Computed values

r2SCAN+rVV10 predicts that RuK2ONBr5 in Pnma has a formation energy of -1.09 eV atom⁻¹.
r2SCAN+U+rVV10 predicts that Fe2CuCsBr8 in C2/m has a formation energy of -0.83 eV atom⁻¹.
r2SCAN gives Ga6Cu6Ca in Immm a formation energy of -0.24 eV atom⁻¹.
r2SCAN predicts that Pb3Cs2 in C2/c has a formation energy of -0.33 eV atom⁻¹.
r2SCAN+rVV10 predicts that CsNiUSe3 in Cmcm has a formation energy of -1.29 eV atom⁻¹.
r2SCAN gives Pt3FeV12 in Pmmm a formation energy of -0.39 eV atom⁻¹.
r2SCAN+rVV10 gives C14H12Br2O2 in C2/c a formation energy of -0.11 eV atom⁻¹.
r2SCAN+rVV10 predicts that CeLa3Cs4S8 in R-3m has a formation energy of -2.18 eV atom⁻¹.